Calculated properties

| Formula | Space group | Case | Functional | Remark | Result |
|---|---|---|---|---|---|
| Ni2Ga2Sn | P-3m1 | - | DFT (PBEsol) | - | frequency of the lowest Γ-point optical mode (negative values denote imaginary frequencies) 95.45 cm-1; phonon-limited basal-plane resistivity at 300 K 12.03 uOhm cm; c-axis ρ_e-ph at 300 K 16.84 uOhm cm; λ 0.273; electron MFP at 300 K 11.62 nm |
| ScTaN2O | Ima2 | - | SevenNet-0 (machine-learned potential) | doubtful | frequency of the lowest Γ-point optical mode (negative values denote imaginary frequencies) -94.36 cm-1 |
| SiGe9 | I-4m2 | +1.6% strain applied along the [110] axis | DFT (PBEsol) | - | frequency of the lowest Γ-point optical mode (negative values denote imaginary frequencies) 61.13 cm-1 |
| AlBNP | Pmm2 | (010)-plane biaxial strain: -3% | DFT (PBEsol) | - | frequency of the lowest Γ-point optical mode (negative values denote imaginary frequencies) 266.4 cm-1 |
| CuHg2AlSe4 | I-4 | - | PET-MAD-S 1.6 (machine-learned potential) | - | frequency of the lowest Γ-point optical mode (negative values denote imaginary frequencies) 26.04 cm-1; average lattice thermal conductivity at 300 K 0.682 W/m-K; phonon thermal conductivity perpendicular to the c-axis at 300 K 0.698 W/m-K; c-axis lattice thermal conductivity at 300 K 0.651 W/m-K; Tr(κ_L)/3 at 300 K with zero isotopic mass variance 0.683 W/m-K |
| NaCu2 | Fd-3m | - | DFT (PBEsol) | - | frequency of the lowest Γ-point optical mode (negative values denote imaginary frequencies) 128.0 cm-1; λ 0.160; electron MFP at 300 K 25.14 nm |
| Sn3TeSe8 | R-3m | shear strain of +0.75% between the [11-20] and [0001] directions | rVV10 | - | frequency of the lowest Γ-point optical mode (negative values denote imaginary frequencies) 45.92 cm-1 |
| KCdP | P-6m2 | - | DFT-LDA | - | frequency of the lowest Γ-point optical mode (negative values denote imaginary frequencies) 87.46 cm-1 |
| Hg6S4SeTe | P3m1 | - | DFT (PBEsol) | - | frequency of the lowest Γ-point optical mode (negative values denote imaginary frequencies) 12.97 cm-1 |
| IrPtAl2 | Fm-3m | - | HSE06 hybrid DFT | - | frequency of the lowest Γ-point optical mode (negative values denote imaginary frequencies) 99.54 cm-1 |
| Ir4As4TeSe3 | R3 | - | HISS | - | frequency of the lowest Γ-point optical mode (negative values denote imaginary frequencies) 121.2 cm-1 |
| indium monoxide | Immm | - | DFT (PBEsol) | - | frequency of the lowest Γ-point optical mode (negative values denote imaginary frequencies) 131.0 cm-1 |
| Ba2CdH6 | Fm-3m | - | r2SCAN meta-GGA | - | frequency of the lowest Γ-point optical mode (negative values denote imaginary frequencies) 92.21 cm-1; direction-averaged optical dielectric constant 5.013; orientationally averaged refractive index in the long-wavelength limit 2.239; Δn (n_e − n_o) 0.000 |
| MgY2Ag | Fm-3m | - | PET-OMat-S (machine-learned potential) | - | frequency of the lowest Γ-point optical mode (negative values denote imaginary frequencies) 71.09 cm-1 |
| ZnCd2STe2 | P3m1 | - | r2SCAN meta-GGA | - | frequency of the lowest Γ-point optical mode (negative values denote imaginary frequencies) 25.58 cm-1 |
| Ti4IrAg | P4/mmm | - | MACE-MPA-0 (machine-learned potential) | - | frequency of the lowest Γ-point optical mode (negative values denote imaginary frequencies) 82.50 cm-1 |